polar orthorhombic (Pca21) Hf0.5Zr0.5O2 with Y on 6.25% of the cation sites and compensating vacancies on 1.56% of the O sites, (111) film at +3% biaxial strain, one quasi-random Hf15Zr15Y2O63 cell, single domain, axis 1 the long one and 3 along the polarization as counted from fluorite by r2SCAN+rVV10 (remark: not checked against measurements) -> elastic constant C11 238 GPa, elastic constant C22 347 GPa, elastic constant C33 355 GPa, elastic constant C23 96 GPa, elastic constant C13 55 GPa, elastic constant C12 71 GPa
an isolated pair of neutral Cs and Bi atoms, lowest electronic state found, spin-unrestricted by scalar-relativistic r2SCAN -> Nα − Nβ at R = 1 Å 0.00, Nα − Nβ at R = 1.1 Å 0.00, Nα − Nβ at R = 1.2 Å 0.00, Nα − Nβ at R = 1.3 Å 0.00, Nα − Nβ at R = 1.4 Å 0.00, Nα − Nβ at R = 1.5 Å 0.00
H* + TiBr2* → HBr* + TiBr* on Al-terminated Al3Ti(110) by rev-vdW-DF2 (remark: this method puts whole depositions too far uphill; the program warned about an electronic state) -> ΔE of reaction with adsorbates at infinite separation 2.00 eV
TiSi2 [Fddd, No. 70], randomly distributed substitutional P on Si sites, 2.9 per 100 lattice sites, or 4% of the Si sites by DFT-PBEsol -> typical P–P nearest-neighbor distance 4.78 Å, typical nearest-neighbor distance from P to Ti 2.48 Å, typical nearest-neighbor distance from P to Si 2.51 Å, typical Ti–Ti nearest-neighbor distance 3.16 Å, typical nearest-neighbor distance from Ti to Si 2.53 Å, typical Si–Si nearest-neighbor distance 2.51 Å
C6* (chain) → CCCCC* + C* on Ru(10-15), chain-C6: a chain of bare carbon atoms by harmonic transition-state theory on r2SCAN+rVV10//rev-vdW-DF2 (remark: the same calculation in rev-vdW-DF2 missed its lab check on barriers) -> log10 of the forward rate constant in s⁻¹ at 200 °C 0.6, log10 of the forward rate constant in s⁻¹ at 300 °C 2.8, log10 of the forward rate constant in s⁻¹ at 400 °C 4.3, log10 kb (s⁻¹ per site, unit coverages) at 300 °C 1.7
free-standing (001) slab of polar orthorhombic (Pca21) Hf0.5Zr0.5O2 with 2 cation layers, polar axis c, Hf and Zr in alternate planes, with 2 H2O taken up on each face per 26 Å² cell by r2SCAN+rVV10 (remark: this method missed its lab check; includes the effect of the field from its faces' net charge; it may have no barrier to the lower form; rough, as the bare film leaves this phase; only metastable) -> average adsorption energy E_ads per H2O molecule, referenced to the clean slab (negative if favourable) -1.405 eV
the second intermediate in the aqueous cleavage of the Si-N bond of Si(NH2)2(OH)-NHSiH3 (a cluster model of silicon nitride) by H2O2 (keeping its O-O bond), 3 further explicit waters, etchant at 1 mol/L, associative path; at this point: adduct by ωB97M-V/SMD//B3LYP-D4 -> Si-N Wiberg bond order (bond to the leaving group) 0.46, IAO-derived charge of the silicon center 1.76 e, partial charge on the leaving nitrogen from intrinsic atomic orbital analysis -0.96 e
regular hafnium-oxygen bond near the interface of amorphous HfO2 on amorphous SiO2, 2.1 Å into the amorphous HfO2 from interface 1, total charge 0, reaction: Hf-O + HF → Hf-F + H-O by r2SCAN+rVV10 + transition-state theory with a kT/h prefactor (remark: one path at one site in one model; not checked against measurements) -> log10 kf (kf in s⁻¹, ZPE-corrected) at 125 °C -1.5, log10 kf (kf in s⁻¹, ZPE-corrected) at 400 °C 4.6
uncovered (111) face of iridium, reacted BH3 (split into BH (on Ir) and 2 × H (on Ir)), coverage 0.98 per nm² by r2SCAN on r2SCAN+rVV10 geometries (remark: other products may be lower) -> WF after adsorption 5.43 eV
InGaZnO4 (amorphous, low density, 4.75 g/cm³), O atom (of a hydroxyl; neighbours Zn at 2.21 Å (which has 4 O), In at 2.26 Å (6 O), In at 2.43 Å (6 O); H at 0.973 Å; 0.97 Å from the defect) at interstitial H (charge +1; as a hydroxyl; nearest metals Zn at 2.6 Å, In at 2.6 Å, In at 2.7 Å, Ga at 3.3 Å and Ga at 3.6 Å) by LAK with a full core hole on r2SCAN geometries (remark: such values missed their lab check; a learned potential made the glass; includes a lasting rearrangement of the glass) -> ΔE_onset (O K-edge XAS, relative to the same atom without the defect) 2.58 eV, E_centroid(with defect) − E_centroid(without defect) for the same atom's O K-edge absorption 0.63 eV
Nb [Im-3m], H migration by the interstitial mechanism, path: the lowest for long-range travel by RPBE (remark: an unconfirmed saddle; the same calculation in PBEsol missed its lab check) -> migration volume (positive if pressure raises the barrier) 0.1 Å3, biaxial strain sensitivity of the activation energy for migration, (110) plane, tension positive, signed minimum over orientations -39 meV/%, highest slope of migration energy vs. tensile biaxial strain in the (110) plane among hop orientations 10 meV/%, smallest signed change in migration barrier per unit tensile strain over all orientations, uniaxial stress along [100] -23 meV/%, highest change in migration barrier per unit tensile strain over all orientations, uniaxial stress along [100] 11 meV/%
reaction of the OH⁻ ion with Ge(GeH3)2(SiH3)-H (a cluster model of SiGe) in water that breaks the Ge-H bond, 3 further explicit waters, etchant at 1 mol/L, direct path with no adduct by ωB97M-V/C-PCM//B3LYP-D4 (remark: this method missed its lab check; ωB97M-V's barriers for Ge and SiGe are far above those from measured etch rates) -> Gibbs free energy barrier at 25 °C (largest rise from the reactants or any preceding minimum) 125.6 kJ/mol, log10 k (Eyring, per bond, k in s⁻¹, 25 °C, 1 M etchant) -9.2